Calculated properties

## amorphous In-Ga oxide (In:Ga = 1:5), Ga atom (bonded to 5 O; 2.76 Å from the defect) (the lower in coupling of 2 such) at interstitial H (charge -1; as a hydroxyl; nearest metals Ga at 2.6 Å, Ga at 2.6 Å, Ga at 2.8 Å, Ga at 2.8 Å and In at 3.0 Å)
HSE06 on r²SCAN geometries results
remark: such values missed their lab check; a learned potential made the glass; the structure isn't a minimum in HSE06; metals trap two of the electrons, and in HSE06 such forms are almost never as stable as charge +1; includes a lasting rearrangement of the glass
quadrupole interaction constant C_Q of the ⁷¹Ga nucleus: -18.7 MHz